Simulation summary

r²SCAN-D4//ωB97X-D3(BJ) gives the gas-phase dissociative ionization e⁻ + CF3CF2CH3 → CH3CFCF3 + F⁺ + 2 e⁻ (parent molecule: 1,1,1,2,2-pentafluoropropane) a thermochemical threshold energy at 0 K of 22.43 eV.

ωB97M-V//ωB97X-D3(BJ) predicts that the gas-phase dissociative ionization e⁻ + SiClBrI2 → SiBrI2 + Cl⁺ + 2 e⁻ (remark: not checked against measurements) has a thermochemical threshold energy at 0 K of 17.41 eV.